DFT results

crystal; functional; remark; computed insulator gap [eV]
amorphous La0.8Al0.2O1.5 on 4H-SiC; dielectric-dependent PBE0; a learned potential made the glass; 5.488
GaN–Nb2Si2O9 interface; dielectric-dependent PBE0; a learned potential made the glass; 6.693
Ge–Al0.8Dy0.2O1.5 interface; dielectric-dependent PBE0; "a learned potential made the glass; this method failed its lab check; 4f levels left out"; 6.823
monolayer MoS2–Ta0.7Si0.3O2.35 interface; dielectric-dependent PBE0; "a learned potential made the glass; this method failed its lab check"; 6.186